Computed values

formula & space group & case & method & electronic density of states near the Fermi level (within about 0.4 eV) [states/eV per atom] \\
\hline
Ni3Sb & Pm-3n & neutral N interstitial, 32-atom cell & PBEsol & 0.870 \\
W3CrB4 & P1 & C substituting for B (site 4 of 4), 1 in 16 & PBEsol & 0.451 \\